DFT results

transition-state theory on optB88-vdW//r²SCAN+rVV10 run on methylated a-SiO2 slab modeling SiOCH, bearing 2.8 Si-CH3 groups and 1.4 OH groups per nm², reaction Ru(chd)(CO)3 → Ru(chd)(CO)2* + CO (Ru(chd)(CO)3 = tricarbonyl(1,3-cyclohexadiene)ruthenium) at a full inhibitor layer of (dimethylamino)trimethylsilane (bound by SiMe3(NMe2) + H* → SiC3H9* + C2H7N; 0.7 per nm²), 1.45 nm² cell, gas at 10 Pa (remark: not checked against measurements; one patch of a glass that a learned potential made; the slab may have a lower form; with estimated vibrations) finished: activation energy of the reaction from the adsorbed state, from the local Arrhenius slope at 250 °C = 1.61 eV, log k (base 10, k in s⁻¹) for the surface reaction from the adsorbed state at 250 °C = -2.8, log10 of the reactive sticking coefficient at 250 °C = -14.4